Calculated properties

- 2H-MoSe2 [P63/mmc], interstitial Ag, with the pure elements as reservoirs: rev-vdW-DF2 with HSE06 band edges (remark: a lower state may be missing; not checked against measurements) energy of defect formation with the Fermi level at the gap centre 1.92 eV, preferred defect charge q with the electron chemical potential at mid-gap 1 e
- zinc-blende GaP [F-43m], Mn on Ga's site, with the pure elements as reservoirs: r2SCAN with HSE06 band edges (remark: not checked against measurements) energy of defect formation with the Fermi level at the gap centre 0.41 eV, preferred defect charge q with the electron chemical potential at mid-gap -1 e
- beta-Ga2O3 [C2/m], Si on O's site, on the 4i site with 3 Ga neighbours at a mean 1.87 Å, with the pure elements as reservoirs: rev-vdW-DF2 with HSE06 band edges (remark: a lower state may be missing; an unsure finite-size correction; not checked against measurements) energy of defect formation with the Fermi level at the gap centre 2.44 eV, preferred defect charge q with the electron chemical potential at mid-gap 4 e
- rhombohedral Bi2Se3, O at an interstitial site (O(i)), with the pure elements as reservoirs: hybrid DFT (HSE06) (remark: a lower state may be missing; not checked against measurements) energy of defect formation with the Fermi level at the gap centre 0.18 eV, preferred defect charge q with the electron chemical potential at mid-gap 0.00 e, defect formation energy ΔHD,q (q = 0, EF = EV) 0.18 eV, defect formation energy ΔHD,q (q = -2, EF = EV) 1.32 eV
- rhombohedral BaTiO3 [R3m], Sb on Ba's site, with the pure elements as reservoirs: r2SCAN with HSE06 band edges (remark: not checked against measurements) energy of defect formation with the Fermi level at the gap centre 4.43 eV, preferred defect charge q with the electron chemical potential at mid-gap 1 e
- ceria (CeO2) [Fm-3m], vanadium atom occupying a Ce lattice site, with the pure elements as reservoirs: rev-vdW-DF2 with HSE06 band edges (remark: not checked against measurements) energy of defect formation with the Fermi level at the gap centre 4.13 eV, preferred defect charge q with the electron chemical potential at mid-gap 1 e
- InAl7N8 [Cm], Nb atom occupying an Al lattice site (Nb(Al)), an ordered alloy, on the 4b site with 4 N neighbours at a mean 1.90 Å, with the pure elements as reservoirs: hybrid DFT (HSE06) (remark: a hybrid suits this metal reservoir poorly; not checked against measurements) energy of defect formation with the Fermi level at the gap centre 2.09 eV, preferred defect charge q with the electron chemical potential at mid-gap 2 e, defect formation energy ΔHD,q (q = +2, EF = EV) -2.45 eV, defect formation energy ΔHD,q (q = +1, EF = EV) 0.11 eV, defect formation energy ΔHD,q (q = 0, EF = EV) 3.51 eV
- Al4Sb3As [P-43m], C at an interstitial site (C(i)), an ordered alloy, with the pure elements as reservoirs: rev-vdW-DF2 with HSE06 band edges (remark: a lower state may be missing; not checked against measurements) energy of defect formation with the Fermi level at the gap centre 3.69 eV, preferred defect charge q with the electron chemical potential at mid-gap 0.00 e
- InAl3As4 [P-43m], Na atom occupying an In lattice site (Na(In)), an ordered alloy, with the pure elements as reservoirs: rev-vdW-DF2 with HSE06 band edges (remark: not checked against measurements) energy of defect formation with the Fermi level at the gap centre 1.53 eV, preferred defect charge q with the electron chemical potential at mid-gap -2 e
- MgZn7Se8 [F-43m], Sb atom occupying a Se lattice site (Sb(Se)), an ordered alloy, on the 16e site with 4 Zn neighbours at a mean 2.47 Å, with the pure elements as reservoirs: rev-vdW-DF2 with HSE06 band edges (remark: not checked against measurements) energy of defect formation with the Fermi level at the gap centre 2.53 eV, preferred defect charge q with the electron chemical potential at mid-gap -1 e
- zinc-blende ZnS, vanadium atom occupying a Zn lattice site, with the pure elements as reservoirs: r2SCAN with HSE06 band edges (remark: not checked against measurements) energy of defect formation with the Fermi level at the gap centre 0.37 eV, preferred defect charge q with the electron chemical potential at mid-gap 1 e
- Al8SbAs7 [F-43m], Pb on Al's site, an ordered alloy, on the 16e site with 4 As neighbours at a mean 2.48 Å, with the pure elements as reservoirs: rev-vdW-DF2 with HSE06 band edges (remark: not checked against measurements) energy of defect formation with the Fermi level at the gap centre 1.88 eV, preferred defect charge q with the electron chemical potential at mid-gap 1 e
- MgZnSe2 [P-4m2], F atom occupying a Se lattice site (F(Se)), an ordered alloy, with the pure elements as reservoirs: r2SCAN+rVV10 with HSE06 band edges (remark: not checked against measurements) energy of defect formation with the Fermi level at the gap centre -2.32 eV, preferred defect charge q with the electron chemical potential at mid-gap 1 e
- alpha-Bi2Te3, Ge atom occupying a Te lattice site (Ge(Te)), on the 6c site with 3 Bi + 2 Te neighbours at a mean 3.36 Å, with the pure elements as reservoirs: hybrid DFT (HSE06) (remark: not checked against measurements) energy of defect formation with the Fermi level at the gap centre 1.83 eV, preferred defect charge q with the electron chemical potential at mid-gap -2 e, defect formation energy ΔHD,q (q = +4, EF = EV) 0.59 eV, defect formation energy ΔHD,q (q = -2, EF = EV) 2.69 eV
- InAlP2 [P-4m2], Li at an interstitial site (Li(i)), with the pure elements as reservoirs: hybrid DFT (HSE06) (remark: a lower state may be missing; not checked against measurements) energy of defect formation with the Fermi level at the gap centre -0.52 eV, preferred defect charge q with the electron chemical potential at mid-gap 1 e, defect formation energy ΔHD,q (q = +1, EF = EV) -1.65 eV
- orthorhombic Ta3N5, Pb atom occupying a Ta lattice site (Pb(Ta)), on the 8f site with 6 N neighbours at a mean 2.09 Å, with the pure elements as reservoirs: r2SCAN with HSE06 band edges (remark: not checked against measurements) energy of defect formation with the Fermi level at the gap centre 7.80 eV, preferred defect charge q with the electron chemical potential at mid-gap -1 e
- Zn2SnO4 [P4122], Er on Sn's site, with the pure elements as reservoirs: r2SCAN with HSE06 band edges (remark: the guest's 4f shell is frozen; not checked against measurements) energy of defect formation with the Fermi level at the gap centre -2.69 eV, preferred defect charge q with the electron chemical potential at mid-gap -1 e
- HfZrO4 [P-1], Be atom occupying a Hf lattice site (Be(Hf)), an ordered alloy, with the pure elements as reservoirs: rev-vdW-DF2 with HSE06 band edges (remark: not checked against measurements) energy of defect formation with the Fermi level at the gap centre 5.44 eV, preferred defect charge q with the electron chemical potential at mid-gap -2 e
- clausthalite (PbSe), Mn atom occupying a Pb lattice site (Mn(Pb)), with the pure elements as reservoirs: hybrid DFT (HSE06) (remark: a hybrid suits this metal reservoir poorly; not checked against measurements) energy of defect formation with the Fermi level at the gap centre -1.07 eV, preferred defect charge q with the electron chemical potential at mid-gap 0.00 e, defect formation energy ΔHD,q (q = 0, EF = EV) -1.07 eV
- rutile MgF2 [P42/mnm], Ir on Mg's site, with the pure elements as reservoirs: r2SCAN with HSE06 band edges (remark: not checked against measurements) energy of defect formation with the Fermi level at the gap centre 8.88 eV, preferred defect charge q with the electron chemical potential at mid-gap 1 e
- GaSb, Li at an interstitial site (Li(i)), with the pure elements as reservoirs: r2SCAN+rVV10 with HSE06 band edges (remark: an unsure finite-size correction; a lower state may be missing; not checked against measurements) energy of defect formation with the Fermi level at the gap centre -0.41 eV, preferred defect charge q with the electron chemical potential at mid-gap 1 e
- Dy2O3 [Ia-3], Re on Dy's site, on the 8a site with 6 O neighbours at a mean 2.28 Å, with the pure elements as reservoirs: rev-vdW-DF2 with HSE06 band edges (remark: the guest's 4f shell is frozen; not checked against measurements) energy of defect formation with the Fermi level at the gap centre 6.67 eV, preferred defect charge q with the electron chemical potential at mid-gap 1 e
- BiSbTe3 [P2/m], Cr at an interstitial site (Cr(i)), an ordered alloy, with the pure elements as reservoirs: r2SCAN+rVV10 with HSE06 band edges (remark: an unsure finite-size correction; a lower state may be missing; not checked against measurements) energy of defect formation with the Fermi level at the gap centre 0.51 eV, preferred defect charge q with the electron chemical potential at mid-gap 1 e
- C-type Sc2O3, Co at an interstitial site (Co(i)), with the pure elements as reservoirs: rev-vdW-DF2 with HSE06 band edges (remark: a lower state may be missing; not checked against measurements) energy of defect formation with the Fermi level at the gap centre 2.75 eV, preferred defect charge q with the electron chemical potential at mid-gap 1 e
- Zn4SeS3 [P-43m], Nb atom occupying a Zn lattice site (Nb(Zn)), an ordered alloy, with the pure elements as reservoirs: r2SCAN with HSE06 band edges (remark: not checked against measurements) energy of defect formation with the Fermi level at the gap centre 1.41 eV, preferred defect charge q with the electron chemical potential at mid-gap 1 e
- 2H-MoTe2, Br atom occupying a Te lattice site (Br(Te)), with the pure elements as reservoirs: rev-vdW-DF2 with HSE06 band edges (remark: not checked against measurements) energy of defect formation with the Fermi level at the gap centre 0.32 eV, preferred defect charge q with the electron chemical potential at mid-gap 1 e
- orthorhombic Sb2Se3, P atom occupying a Se lattice site (P(Se)), on the 4c site with 3 Sb neighbours at a mean 2.87 Å, with the pure elements as reservoirs: r2SCAN+rVV10 with HSE06 band edges (remark: not checked against measurements) energy of defect formation with the Fermi level at the gap centre 1.16 eV, preferred defect charge q with the electron chemical potential at mid-gap -1 e
- HfSiO4 [I41/amd], Ru atom occupying a Si lattice site (Ru(Si)), with the pure elements as reservoirs: rev-vdW-DF2 with HSE06 band edges (remark: not checked against measurements) energy of defect formation with the Fermi level at the gap centre 8.92 eV, preferred defect charge q with the electron chemical potential at mid-gap 0.00 e
- 2H-WSe2 [P63/mmc], Mo at an interstitial site (Mo(i)), with the pure elements as reservoirs: hybrid DFT (HSE06) (remark: a lower state may be missing; a hybrid suits this metal reservoir poorly; not checked against measurements) energy of defect formation with the Fermi level at the gap centre 4.68 eV, preferred defect charge q with the electron chemical potential at mid-gap 1 e, defect formation energy ΔHD,q (q = +3, EF = EV) 3.44 eV, defect formation energy ΔHD,q (q = +2, EF = EV) 3.45 eV, defect formation energy ΔHD,q (q = +1, EF = EV) 3.92 eV, defect formation energy ΔHD,q (q = 0, EF = EV) 5.16 eV
- α-As2Se3, Rh atom occupying an As lattice site (Rh(As)), on the 4e site with 3 Se neighbours at a mean 2.42 Å, with the pure elements as reservoirs: r2SCAN+rVV10 with HSE06 band edges (remark: not checked against measurements) energy of defect formation with the Fermi level at the gap centre 0.49 eV, preferred defect charge q with the electron chemical potential at mid-gap 0.00 e
- zinc-blende BP [F-43m], Ba on B's site, with the pure elements as reservoirs: r2SCAN with HSE06 band edges (remark: not converged with the cell's size; not checked against measurements) energy of defect formation with the Fermi level at the gap centre 9.23 eV, preferred defect charge q with the electron chemical potential at mid-gap 0.00 e
- ferroelectric LiTaO3 [R3c], Ce on Li's site, with the pure elements as reservoirs: rev-vdW-DF2 with HSE06 band edges (remark: not checked against measurements) energy of defect formation with the Fermi level at the gap centre -3.52 eV, preferred defect charge q with the electron chemical potential at mid-gap 3 e